Computed values

| Formula | Symmetry | Method | Wavenumber of the lowest-lying optical phonon at the Brillouin zone centre (negative if imaginary) [cm-1] |
|---|---|---|---|
| NbMoAl4 | F222 | SevenNet-l3i5 (machine-learned potential) | -34.48 |